First-principles data

When e + SeH(NCO) → NCO + SeH+ + 2e (dissociative ionization, gas phase) is calculated with PBE0-D3(BJ)//ωB97X-D3(BJ) (remark: not checked against measurements), the thermodynamic threshold energy at 0 K is 12.30 eV. We ran scalar-relativistic MP2 on an isolated neutral Mn–Rh atom pair (lowest state found, head-on (180° c.m. scattering), c.m. energies) (remark: not checked against measurements) and found that its minimum interatomic separation R$_{min}$ in a collision at 1 eV is 1.766 Å, its minimum interatomic separation R$_{min}$ in a collision at 3 eV is 1.663 Å, its minimum interatomic separation R$_{min}$ in a collision at 100 eV is 1.009 Å, its minimum interatomic separation R$_{min}$ in a collision at 300 eV is 0.802 Å, its minimum interatomic separation R$_{min}$ in a collision at 1000 eV is 0.600 Å and its minimum interatomic separation R$_{min}$ in a collision at 3000 eV is 0.420 Å.